When Cr_i in anatase (titania) is calculated with DD-RSH-CAM (remark: a lower state may be missing; less sure for a partly filled d or f shell; an unsure finite-size correction; this method missed its lab check), the transition level ε(+5/+4) measured from the VBM is 0.66 eV and the transition level ε(+5/+4) measured down from the CBM is 4.00 eV.
We ran hybrid DFT (HSE06) on Ca on C's site in 4H-SiC (space group P63mc) (on the 2b site with 4 Si neighbours at a mean 1.88 Å) (remark: a charge may not be stable; the host's gap may be too narrow) and found that its transition level ε(+2/+1) measured from the VBM is 1.62 eV, its transition level ε(+2/+1) measured down from the CBM is 1.51 eV, its transition level ε(+1/0) measured from the VBM is 1.80 eV, its transition level ε(+1/0) measured down from the CBM is 1.34 eV, its transition level ε(-1/-2) measured from the VBM is 3.01 eV and its transition level ε(-1/-2) measured down from the CBM is 0.13 eV.
When F_i in cubic boron arsenide (space group F-43m, no. 216) is calculated with r²SCAN with HSE06 band edges (remark: a lower state may be missing; a charge may not be stable), the transition level ε(+1/0) measured from the VBM is 0.80 eV, the transition level ε(+1/0) measured down from the CBM is 1.03 eV, the transition level ε(0/-1) measured from the VBM is 1.03 eV and the transition level ε(0/-1) measured down from the CBM is 0.80 eV.
When Sn on Zr's site in monoclinic ZrO2 (space group P21/c) is calculated with hybrid DFT (HSE06) (remark: the host's gap may be too narrow), the transition level ε(0/-2) measured from the VBM is 4.39 eV and the transition level ε(0/-2) measured down from the CBM is 0.88 eV.